Computed values

[DFT-r2SCAN] CaZrGeO₅ in P1̄, No. 2: unit-cell parameter a = 5.578 Å, b = 5.791 Å, unit-cell parameter c = 7.469 Å, ρ_calc = 4.432 g/cm^3, mean nearest-neighbour (NN) spacing = 1.886 Å, average distance d_avg from Ge to the 4 nearest atoms = 1.757 Å
[DFT-r2SCAN] Ta₂TiSi₃C₆ in P3m1, No. 156: unit-cell parameter a = 3.209 Å, unit-cell parameter c = 16.23 Å, ρ_calc = 6.494 g/cm^3, mean nearest-neighbour (NN) spacing = 1.956 Å, minimum first-shell coordination distance d_min of Si = 1.920 Å, first-shell Si bond distance (max.) = 1.949 Å
[DFT-HSE06] Cd₄HgSSe₄ in R3m, No. 160: unit-cell parameter a = 4.313 Å, unit-cell parameter c = 52.82 Å, ρ_calc = 5.844 g/cm^3, mean nearest-neighbour (NN) spacing = 2.628 Å, minimum first-shell coordination distance d_min of Cd = 2.554 Å, first-shell Cd bond distance (max.) = 2.664 Å
[DFT-r2SCAN] Rb₂SiF₂Cl₄ in C2/m, No. 12: unit-cell parameter a = 11.53 Å, b = 6.982 Å, unit-cell parameter c = 6.965 Å, ρ_calc = 2.793 g/cm^3, mean nearest-neighbour (NN) spacing = 2.241 Å, interaxial angle β in the conventional cell = 126.5 deg
[DFT-r2SCAN] Cd₃SSe₂ in P3m1, No. 156: unit-cell parameter a = 4.280 Å, unit-cell parameter c = 20.93 Å, ρ_calc = 5.273 g/cm^3, mean nearest-neighbour (NN) spacing = 2.605 Å
[DFT-r2SCAN] HfNb₃Sn₂ in Amm2, No. 38: unit-cell parameter a = 5.069 Å, b = 5.070 Å, unit-cell parameter c = 9.203 Å, ρ_calc = 9.754 g/cm^3, mean nearest-neighbour (NN) spacing = 2.925 Å
[DFT-r2SCAN] Ni₄Zn₃Al in I4/mmm, No. 139, P = 5 GPa: unit-cell parameter a = 3.756 Å, unit-cell parameter c = 12.81 Å, ρ_calc = 8.415 g/cm^3, mean nearest-neighbour (NN) spacing = 2.462 Å, minimum first-shell coordination distance d_min of Al = 2.458 Å, first-shell Al bond distance (max.) = 2.656 Å
[r2SCAN+D3(BJ)] Sc₃VO₄Br₄ in Fmm2, No. 42: unit-cell parameter a = 7.038 Å, b = 7.774 Å, unit-cell parameter c = 17.21 Å, ρ_calc = 4.018 g/cm^3, mean nearest-neighbour (NN) spacing = 2.217 Å, minimum first-shell coordination distance d_min of V = 1.986 Å
[DFT-HSE06] ordered In₀.₂₅Ga₀.₇₅As in I4̄2m, No. 121: unit-cell parameter a = 5.791 Å, unit-cell parameter c = 11.56 Å, ρ_calc = 5.342 g/cm^3, mean nearest-neighbour (NN) spacing = 2.483 Å, minimum first-shell coordination distance d_min of As = 2.459 Å, first-shell As bond distance (max.) = 2.618 Å
[DFT-r2SCAN] Ru₃AlNi₂ in P3m1, No. 156: unit-cell parameter a = 2.695 Å, unit-cell parameter c = 12.09 Å, ρ_calc = 9.780 g/cm^3, mean nearest-neighbour (NN) spacing = 2.511 Å
[DFT-r2SCAN] CuSiAsTe in R3m, No. 160: unit-cell parameter a = 4.038 Å, unit-cell parameter c = 19.91 Å, ρ_calc = 5.213 g/cm^3, mean nearest-neighbour (NN) spacing = 2.420 Å
[DFT-r2SCAN] BaPdO₃ in C2/m, No. 12: unit-cell parameter a = 10.01 Å, b = 5.702 Å, unit-cell parameter c = 5.317 Å, ρ_calc = 6.486 g/cm^3, mean nearest-neighbour (NN) spacing = 2.158 Å, interaxial angle β in the conventional cell = 100.2 deg